Calculated properties

compound; symmetry; theory; magnetic moment per atom [μ_B/atom]
RuAuF6; R-3m; rev-vdW-DF2; 0.38